DFT results

interstitial O near the interface of amorphous HfO2 on amorphous InGaZn4O7, 0.3 Å into the amorphous HfO2 from interface 2, bonded to 1 O at charge +2, bonded to 1 Hf + 1 In + 1 Zn at charge -2 | HISS (remark: one site in one model; includes a wider rearrangement of the stack; the defect moves or rebonds away from this site; not converged with the cell's size; the same calculation in HSE06 missed its lab check) | transition level above valence band of amorphous InGaZn4O7 (0/-2): 2.52 eV